First-principles data

Task: estimate the r²SCAN ΔSCF on r²SCAN+rVV10 geometries result for a surface Cu atom (bonded to 9 Cu, and to Ir of the adsorbate; 0.1 Å above the adsorbate-free surface's top heavy atom; one of 4 alike) beside intact adsorbed (1,3-cyclohexadiene)(methylcyclopentadienyl)iridium on bare Cu(111) (coverage 0.67 per nm²) (remark: its lab check passed, but had no case like this; partly dissociated, with a bond stretched by over 18%).
Answer: core-level Cu 2p3/2 binding energy (from the Fermi level, calibrated to one measured line) 932.44 eV, core-level Cu 2p3/2 binding-energy shift (relative to the substrate's own line) -0.36 eV, initial-state part of the Cu 2p3/2 shift (relative to the substrate's own line) -0.40 eV and final-state (screening) part of the Cu 2p3/2 shift (relative to the substrate's own line) 0.04 eV